We ran r2SCAN+rVV10 on a free-standing ZrO2 slab (parent phase: polar orthorhombic Pca21, orientation: (101), cation layers: 12) (P along c, 1 F⁻ adsorbed on the P+ surface and 1 F substituting for O on the P− surface per 37 Å²) (remark: not checked against measurements; the k-mesh can miss a band edge) and found that its ionization potential of the positively poled surface is 6.83 eV, its ionization potential (IP) of the negative polar face is 7.37 eV, its electron affinity of the positive polar surface is 2.71 eV, its electron affinity E_vac − E_C on the side with negative bound polarization charge is 3.25 eV and its calculated VBM–CBM gap (counting any surface states) is 4.12 eV.
When a free-standing (100) film of 3 cation layers cut from polar orthorhombic (Pca21) Hf0.5Zr0.5O2 (polar axis c, Hf and Zr in alternate planes, bare, faces named by its polarization as cut) is calculated with r2SCAN+rVV10 (remark: not checked against measurements; the film left that phase as it relaxed, and what it became depends on the search; the k-mesh can miss a band edge), the ionization potential of the positively poled surface is 7.56 eV, the ionization potential (IP) of the negative polar face is 7.57 eV, the electron affinity of the positive polar surface is 3.43 eV, the electron affinity E_vac − E_C on the side with negative bound polarization charge is 3.44 eV and the calculated VBM–CBM gap (counting any surface states) is 4.13 eV.
When a free-standing HfO2 slab (parent phase: tetragonal P42/nmc, orientation: (110), cation layers: 6) (each surface loses 1 O per 26 Å² cell and gains 2 F per O lost, hkl referred to a 3.6 × 3.6 × 5.2 Å cell) is calculated with r2SCAN+rVV10 (remark: the same calculation in HSE06 missed its lab check; it may have no barrier to the lower form; only metastable; the k-mesh can miss a band edge), the ionisation energy I from bulk E_v at the face with higher E_vac is 8.70 eV and the bulk-referenced ionization potential on the side with the lower vacuum level is 8.57 eV.
We ran one-shot HSE06 on r2SCAN+rVV10 orbitals and geometries on a free-standing (-111) film of 6 cation layers cut from monoclinic (P21/c) HfO2 (bare, doped with 1 Al for Hf and 1 F for O per 44 Å² cell, dopants in the outermost cation layer) (remark: not checked against measurements; the k-mesh can miss a band edge) and found that its IE (dopant-side face) is 7.53 eV, its ionization energy at the surface far from the dopants is 7.60 eV, its E_vac − E_CBM at the surface near the dopants is 2.11 eV, its electron affinity of the far surface is 2.19 eV and its calculated VBM–CBM gap (counting any surface states) is 5.41 eV.